First-principles data

We ran r2SCAN+rVV10 on the reaction [C3H5O]* + Hf(NMe2)4 → NMe2* + [C3H5O]Hf(NMe2)3 (Hf(NMe2)4 = tetrakis(dimethylamido)hafnium) at a full inhibitor layer of acetone (bound by acetone → C3H5O* + ½ H2; 4.7 per nm²) on clean W(110) surface (simulation cell cross-section 1.48 nm²) and found that its Bader atomic charge of the W atom taking part in the reaction, at the transition state is 0.28 e, its Bader atomic charge of the O atom taking part in the reaction, at the transition state is -1.29 e, its Bader atomic charge of the Hf atom taking part in the reaction, at the transition state is 2.48 e and its Bader atomic charge of the N atom taking part in the reaction, at the transition state is -1.15 e.